DFT results

Crystal & Symmetry & System & Method & Remark & Result \\
\hline
amorphous InGaZnO₄ bearing 6.9 OH groups per square nanometer & - & surface Ga atom (bonded to 3 O, and to O of the adsorbate; 1.1 Å below the adsorbate-free surface's top heavy atom) beside the adsorbed product of the step O-AlMe(OiPr)* + H2O → O-Al(OH)(OiPr)* + CH4 (earlier: AlMe2(OiPr) monomer binds at O-H and loses Me as CH4), adsorption density 0.86 nm⁻² & r2SCAN+rVV10 & one small patch, and a learned potential made the glass; the surface is metastable, as it has a lower form; the product may have lower forms & minimum Ga–O bond length 1.82 Å; longest Ga–O bond length 1.88 Å; Ga(surface)-O(adsorbate) bond distance 1.93 Å \\
polar Pca2₁ HfO₂ with cation-site fractions of 6.25% Y and 6.25% Ta & - & (001) growth plane, +2% biaxial strain, disorder represented by a single quasi-random Hf₂₈Y₂Ta₂O₆₄ supercell & r2SCAN meta-GGA & not checked against measurements & average clamped static dielectric constant 25.6; clamped out-of-plane dielectric constant of the film (static) 25.9; ⟨ε_∞⟩ 4.71; low-frequency dielectric constant along [100], the long axis, at constant strain 20.8; static relative permittivity ε_r along the b axis at constant strain 30.0; ε_33^S (static, polar axis c) 25.9 \\
freestanding Hf₀.₅Zr₀.₅O₂ membrane with (010) faces and 6 cation layers, derived from the antipolar orthorhombic Pbca polymorph & - & indexed on a 10.0 × 5.2 × 5.1 Å cell, Hf and Zr in alternate planes, in-plane lattice relaxed, with areas as cut, bare & r2SCAN+rVV10 & not checked against measurements & average bond length of 2-fold coordinated O at the surface with the higher vacuum level 1.96 Å; average Bader charge of 2-fold cation-coordinated oxygen at the higher-vacuum-level surface -1.21 e; average bond length of 3-fold coordinated O at the surface with the higher vacuum level 2.09 Å; average Bader charge of 3-fold cation-coordinated oxygen at the higher-vacuum-level surface -1.33 e; average bond length of 4-fold coordinated O at the surface with the higher vacuum level 2.27 Å; average Bader charge of 4-fold cation-coordinated oxygen at the higher-vacuum-level surface -1.38 e \\
aqueous conversion of C5H9NO4 (singlet, protonated at amine N and carboxyl O) to C5H9NO4 (singlet, closed by a hydrogen bond from an acidic OH to another of its oxygens, protonated at amine N and carboxyl O) & - & ligand, in any protonation state: L-glutamate & LC-ωPBE-D3(BJ)/SMD//B3LYP-D4 with no outer waters & not checked against measurements & ΔG⦵ at 25 °C -8.2 kJ/mol \\
gas-phase reaction MoHCp(CO)3 → MoH(CO)3 + Cp & - & - & ωB97M-V//PBE0-D3(BJ) in PySCF & not checked against measurements & molar reaction enthalpy at 298 K 499.0 kJ/mol \\
BN & F-43m & interstitial C, charge +1, 1 unpaired electron, no free-carrier scattering, 1e20 defects/cm³ & PBEsol (partly with r2SCAN force constants) + T-matrix and Boltzmann transport & the same calculation in r2SCAN missed its lab check on dopants that give free carriers; the defect's scattering is probably a little low; leaves out scattering by the defect's spin or reorientation; from a small supercell, whose images affect the defect strongly & lattice thermal conductivity κ_L at 300 K with the defect modeled as a massless force-constant perturbation 396 W/m·K \\
H interstitial in an amorphous Ga-Zn mixed oxide (Ga:Zn = 1:1 by moles of metal) & - & sample #8, 162 atoms & r2SCAN + transition-state theory & a learned potential made the glass; the activation energy is too high, to judge by measurements & log₁₀(D / cm² s⁻¹) in charge state +1 at 100 °C -15.7; log₁₀(D / cm² s⁻¹) in charge state +1 at 200 °C -12.8; log₁₀(D / cm² s⁻¹) in charge state +1 at 300 °C -11.0; log₁₀(D / cm² s⁻¹) in charge state +1 at 400 °C -9.7 \\
amorphous Al2O3 with 7.2 OH per nm² & - & reaction O-H* + Ru(EtCp)2 → O-Ru(EtCp)* + EtCpH (Ru(EtCp)2 = bis(ethylcyclopentadienyl)ruthenium) at a full inhibitor layer of (dimethylamino)trimethylsilane (bound by SiMe3(NMe2) + H* → SiC3H9* + C2H7N; 2.7 per nm²), less one molecule per cell,, 1.11 nm² cell & r2SCAN+rVV10 & not checked against measurements; an unconfirmed saddle; one patch of a glass that a learned potential made; the slab has a lower form & transition-state energy referenced to the reactants at infinite separation 1.90 eV; activation barrier relative to the adsorbed state 2.82 eV; transition-state energy difference between the inhibited and uninhibited surfaces (inhibited − uninhibited, each at its best site) 1.03 eV \\
isolated neutral B–N atom pair & - & lowest-lying state found, measured from the free-atom dissociation limit & scalar-relativistic CCSD(T) & not checked against measurements; less sure, as one determinant describes the pair poorly & E_int at R = 0.15 Å 1517.9 eV; E_int at R = 1.1 Å -2.523 eV \\
SF₆ on OH/H-terminated Si(100)-(2×1), one of each per dimer, with the OH groups all on one side of the dimer row & - & coverage 0.85 per nm², reacted: split into SF4 (unbound) and 2 × F (on Si), 2 S-F bonds opened & ωB97M-V//r2SCAN+rVV10 & not checked against measurements; other products may be lower & reactive adsorption energy relative to the gas-phase molecule (negative = exothermic) -4.16 eV \\
clean monoclinic HfO₂(-111) & - & ordered monolayer of the carboxylic acid C3H6O2 (R-COOH → RCOO* + H*, R = ethyl, H* on a surface anion), Γ = 4.58 molecules nm⁻², 2/cell & rev-vdW-DF2 & this kind of calculation missed its lab check & monolayer thickness (top atom of the uncoated surface to top atom of the molecules, excluding H) 3.5 Å \\
the gas-phase dissociation PhCOOH⁺ → Ph + HOCO⁺ & - & parent molecule: benzoic acid & ωB97M-V//ωB97X-D3(BJ) & not checked against measurements & D(0 K) 3.34 eV \\
C5H5 adsorbed on Ru(10-11) & - & 0.93 nm² surface supercell & optB88-vdW//rev-vdW-DF2 & not checked against measurements; a forced packing, past saturation & adlayer formation energy per adsorbate at 4.3/nm², with gaseous CH₄ and H₂ as reference states 4.62 eV \\
NF3 adsorbed on bare Ti(0001) & - & coverage 0.84 per nm², intact & r2SCAN+rVV10 & the slab's magnetism is unchecked; the slab's magnetism is probably much exaggerated; at best metastable, as a reacted form is lower in r2SCAN+rVV10 & shortest N-Ti bond length between adsorbate and surface 2.43 Å; largest-magnitude change in F-N bond length on adsorption (signed) 0.007 Å \\
isolated neutral Si–As atom pair & - & lowest-lying state found, central collision (b = 0), energy in the centre-of-mass frame & scalar-relativistic r2SCAN & not checked against measurements & apsis of the collision at 1000 eV 0.4869 Å; apsis of the collision at 3000 eV 0.3216 Å \\
amorphous SiO₂ surface bearing 4.1 OH groups per nm² & - & reaction O-H* + HfCl4 → O-HfCl3* + HCl at a full inhibitor layer of methanesulfonic acid (bound by MeSO3H + OH* → CH3SO3* + H2O; 3.4 per nm²), 1.45 nm² surface unit cell & r2SCAN+rVV10 & not checked against measurements; one patch of a glass that a learned potential made; the slab has a lower form & transition-state energy referenced to the reactants at infinite separation 0.42 eV; activation barrier relative to the adsorbed state 1.75 eV; transition-state energy difference between the inhibited and uninhibited surfaces (inhibited − uninhibited, each at its best site) 1.15 eV; ΔE_r for forming the adsorbed products from the non-interacting reactants 0.34 eV; energy of the separated products relative to the separated reactants -0.19 eV \\
Ge₃Lu₅ & No. 193 & crystal structure from r2SCAN & LAK & - & v_F (Fermi-surface average) 3.26 ×10⁵ m/s \\
gas-phase dissociative electron attachment e⁻ + AlH3(NHMe2) → AlH3⁻ + HNMe2 & - & - & B2GP-PLYP-D3(BJ)//ωB97X-D3(BJ) & not checked against measurements & E_th (thermochemical, 0 K) 1.08 eV \\
Mg/Mo co-doped zinc-blende AlN (25% Mg and 8.33% Mo, as fractions of cation sites) & - & relaxed lattice parameters and positions (zero stress), one Al₃₂Mg₁₂Mo₄N₄₈ SQS, no configurational averaging & DFT-LDA & not checked against measurements & a 4.450 Å \\
hexagonal close-packed elemental thallium & - & crystal structure from r2SCAN & HSE06 + Boltzmann transport with a constant mean free path & not checked against measurements & Δρ_⊥/ρ_0 (orbital, averaged over three axes, Bλ = 100 T·nm) 1.4 %; Δρ_⊥/ρ_0 (orbital, averaged over three axes, Bλ = 1000 T·nm) 30 %; ordinary (orbital) longitudinal magnetoresistance averaged over three axes at a field–mean-free-path product of 100 T nm 0.64 %; ordinary (orbital) longitudinal magnetoresistance averaged over three axes at a field–mean-free-path product of 1000 T nm 12 % \\
CuAl2 & I4/mcm & free-standing 1.98 nm thick (110) film, 19 atomic layers, both faces Al-terminated and cut 0.77 Å above the next Cu layer & PBEsol on rescaled r2SCAN geometries & - & density of states at the Fermi level 0.386 states/(eV atom) \\
gaseous CuCp(OH2) & - & name: aqua(cyclopentadienyl)copper & ωB97X-D3(BJ) & - & Hirshfeld charge on Cu 0.31 e; q_Hirshfeld(Cp) -0.48 e; Hirshfeld charge on the aqua ligand 0.17 e \\
Rh_2 cluster on 1L-WS₂ & - & lowest total energy among the structures sampled, no cluster-surface reaction & GGA-PBEsol & the same calculation in r2SCAN+rVV10 missed its lab check & energy gain per atom on clustering of isolated adatoms (positive if clustering is favorable) 0.40 eV; single-atom removal energy, referenced to an isolated adatom on the surface 0.79 eV; ΔE per atom relative to bulk metal 2.71 eV; average binding energy per atom of the supported cluster, free-atom reference (positive = bound) 3.96 eV \\
polar orthorhombic (Pca21) HfO₂ with La on 6.25% of the cation sites and compensating vacancies on 1.56% of the O sites & - & (001)-oriented film, ε = -3% (biaxial), one Hf₃₀La₂O₆₃ special quasirandom structure, monodomain, x1 along the long cell axis, x3 along P referenced to fluorite & r2SCAN+rVV10 & not checked against measurements & stiffness matrix element C44 95 GPa; stiffness matrix element C55 100 GPa; stiffness matrix element C66 143 GPa \\